Simulation summary

[SevenNet-l3i5 (machine-learned potential)] Pt3Fe2 (Fdd2): atomic volume = 14.2 Å3/atom
[HSE] ReAl12 (Im-3), (001) surface, 11.2 Å film: theoretical E_gap = 0.00 eV
[HISS] Cu3Sc2 (I4/mmm): theoretical E_gap = 0.00 eV
[TASK] NaCl-type GaN: theoretical largest eigenvalue gap in the neighborhood of the Fermi level = 1.893 eV, theoretical energy separation between the highest filled and lowest empty states = 1.893 eV; vs experiment: GaN (hexagonal, P63mc): band gap 3.36 eV (300 K)
[r²SCAN] Mo2Nb4SiGe3 (Amm2): average DOS within approximately ±0.4 eV of the Fermi level = 0.598 states/eV per atom, modulus of rigidity (Hill average) = 110.2 GPa, Young's modulus E in the Hill approximation = 279.6 GPa, mixing enthalpy with respect to P4/mbm Nb2MoSi2 and P4/mbm Nb2MoGe2 = 0.295 meV per atom, Poisson's ratio from the Hill-averaged bulk and shear moduli = 0.269, polycrystalline longitudinal sound velocity = 6.437 km/s
[r²SCAN] NiAs-type PdTe, substitutional Ge impurity at the Pd site, 1 out of 16: unit cell dimension a = 4.198 Å, c lattice constant = 5.766 Å, average bond length at the dopant site (8 nearest neighbors) = 2.908 Å, atomic volume change ΔΩ/Ω0 = 1.287 %
[HSE] NiIr9W2 (P4/mmm), neutral Ir antisite on the Ni site, 48 atoms/cell: average DOS within approximately ±0.4 eV of the Fermi level = 0.460 states/eV per atom
[rVV10] Cu2PdY3 (P4/mmm), (110) facet, 7.3 Å thick: average DOS within approximately ±0.2 eV of the Fermi level = 0.869 states/eV per atom
[WC] CdMgSeTe (R3m), substitutional Bi impurity at the Cd site, 1 out of 16 (remark: doubtful: the moment doesn't fit the electron count, so bands are partly filled on this k-mesh): cell spin magnetic moment = 0.750 Bohr magnetons, max. atomic spin moment ms = 0.327 Bohr magnetons
[GGA-PBEsol] ZrSrSe3 (Pnma), (010) facet, 5.9 Å thick: surface energy = 0.78 J m-2
[r2SCAN+rVV10] AlAgRuTi (I-4m2), (100) facet, 5.6 Å thick: surface energy = 2.15 J m-2
[optB88-vdW] NiCo2PdGe2 (P3m1), substitutional Fe impurity at the Ni site, 1 out of 6: average DOS within approximately ±0.4 eV of the Fermi level = 0.802 states/eV per atom, spin polarisation of the electronic states near the Fermi level = -12.39 %, max. atomic spin moment ms = 0.795 Bohr magnetons
[N12] AlPt2CaSi (P4/nmm), (100) facet, 4.1 Å thick (remark: doubtful: it includes the strain energy of another functional's geometry): surface energy = 1.26 J m-2
[r²SCAN] LaCsTe2 (R-3m), substitutional S impurity at the Te site, 1 out of 14: energy of substitution = -0.66 eV
[r²SCAN] Ag2Mn2TiSe6 (P-31m): theoretical E_gap = 0.00 eV
[r²SCAN] Al6Ba5 (P-6m2): unit cell dimension a = 6.072 Å, c lattice constant = 11.28 Å